Computed values

DFT (r2SCAN) run on BiAlTeCl4 (space group #82) finished: ε∞ (r2SCAN) = 3.77
DFT (r2SCAN) run on KZnP (space group #194) finished: ε∞ (r2SCAN) = 6.87
DFT (r2SCAN) run on In6TeO12 (space group #148) finished: ε∞ (r2SCAN) = 4.29
DFT (r2SCAN) run on scheelite-type calcium wolframate finished: ε∞ (r2SCAN) = 3.66 [observed: electronic permittivity = 3.5 (single crystal, along c)]
DFT (r2SCAN) run on LaV3O9 (space group #11) finished: ε∞ (r2SCAN) = 4.34
DFT (r2SCAN) run on AlGeSe3 (space group #162) finished: ε∞ (r2SCAN) = 7.67
DFT (r2SCAN) run on magnesium tetraboride (space group #62) finished: ε∞ (r2SCAN) = 10.52
DFT (r2SCAN) run on Sb2AsSe2 (space group #12) finished: ε∞ (r2SCAN) = 18.61